| crystal | space group | method | real part of the dielectric function at 633 nm | imaginary part of the dielectric function at 633 nm |
|---|---|---|---|---|
| tetragonal Ba3LaZn4 | P4/mmm | r²SCAN | -6.3 | 15 |
| orthorhombic Mo3Ta | Immm | r²SCAN | 0.62 | 28 |
| La2Pd3CuZn4 | P-4m2 | r²SCAN | -7.7 | 14 |
| hexagonal CuTiZn | P-62m | r²SCAN | -4.2 | 24 |